| Compound | System | Functional | Remark | Lower bound on log₁₀(r_TiN(100)/r_Al2O3) at 250 °C | Upper limit of lg(R_TiN(100)/R_Al2O3) at T = 250 °C |
|---|---|---|---|---|---|
| bare TiN(100) versus amorphous Al2O3 with 7.2 OH per nm² | initial uptake of WF6 after the inhibitor acetic acid (100 Pa; a layer with a one-molecule gap in each cell wherever it stays), precursor at 10 Pa | transition-state theory on r²SCAN+rVV10 (no better than guessing on published processes) | this method missed its lab check on sticking probabilities; first steps on ideal surfaces, not a film's selectivity; one patch of a glass that a learned potential made; the limits are for a further step that takes 1 s or no time; the slab has a lower form; this approach missed its lab check on selectivity; uptake on TiN(100) is rough | 6.8 | 15.8 |